With r2SCAN+D3(BJ), we obtain for CS2 in P4_2/mnm, No. 136 a cell volume per atom of 26.9 A^3/atom. With PET-OMAD-S (machine-learned potential), we obtain for InAl5As4Sb2 in P3m1 a cell volume per atom of 25.6 A^3/atom.